DFT results

Task: estimate the SevenNet-0 (machine-learned potential) result for Ge2NiPd in P2_1/c.
Answer: Hill shear modulus 20.21 GPa and VRH-averaged elastic modulus E 57.32 GPa